DFT results

crystal, space group, method, calculated electronic band gap [eV]
rhombohedral Ag3SCl, R3, HSE06 hybrid DFT, 1.73